AlLaLi (Imma) / DFT-r2SCAN / volume: 23.5 Å³ per atom
SnSrLi₂Se₄ (I-42m) / DFT-r2SCAN / volume: 25.7 Å³ per atom